DFT results

Calculations on half-Heusler ZrNiSn (elements: metals) with r²SCAN (remark: another defect is cheaper) yield an energy of the cheapest swap of two unlike atoms of 5.26 eV.
In experiments on Al2Te3 (phase not stated), the density is 4.5 g/cm³ (300 K) and the cohesive energy is 3.36 eV per atom (heats of formation). Calculations on monoclinic Al2Te3 (space group Cc, no. 9) with r²SCAN yield a density of 4.43 g/cm³, an energy above competing phases of 15 meV/atom and a cohesive energy of 3.34 eV/atom.